Calculated properties

substitutional Se at the N dangling-bond site (two Si back-bonds) close to the interface of Si2N2O and Si(001), 0.4 Å deep in a-Si2N2O, measured from interface 1 by HSE06 hybrid DFT (remark: one site in one model; this method missed its lab check) -> isotropic Se-77 hyperfine coupling of the atom with the most spin (charge state +1) -12.6 MHz